PBE gives AuGaO2 [P4mm, tetragonal] (remark: doubtful: it includes the strain energy of another functional's geometry) a formation energy from the elements of -0.4 eV atom⁻¹.
r²SCAN predicts that CoPb [Pm-3m, cubic] (at the lattice parameters of CoSn) has a largest atomic spin magnetic moment of 1.116 μ_B.
PBEsol predicts that O8PbSiSn2 [P2, monoclinic] (remark: doubtful) has a directionally averaged hole effective mass (harmonic mean) of 2.418 mₑ.
PBEsol predicts that MoNaOS [R3m, rhombohedral] has a lowest optical-branch frequency at the BZ center (negative for an imaginary mode) of 154.8 1/cm.
rev-vdW-DF2 gives 2H-molybdenum(IV) telluride (+4.5% biaxial strain parallel to (0001)) a lowest optical-branch frequency at the BZ center (negative for an imaginary mode) of 23.71 1/cm.
PBE predicts that BiCa2O6Ta [I4/m, tetragonal] has a calculated smallest valence-to-conduction band gap at the same k-point of 2.568 eV.
PET-MAD-S 1.6+D3(BJ) (machine-learned potential) gives GaInS2 [P-6m2, hexagonal] (pressure: 0.5 GPa) a mean atomic volume of 23 A^3/atom.
PET-OMAD-S (machine-learned potential) gives cadmium monosulfide [F-43m, cubic] (at the lattice parameters of CdSe) a v_L (polycrystal) of 3.691 km/s, a speed of sound (shear waves, polycrystal) of 2.114 km/s and a Debye temperature Θ_D from the average sound velocity of 229.8 K. As measured, unstrained CdS (P63mc) has a longitudinal speed of sound of 4.5 km/s (single crystal, 300 K, piezoelectrically active mode), a transverse speed of sound of 1.8 km/s (300 K) and a Debye temperature of 215 K (from elastic constants, low-temperature limit, T = 0).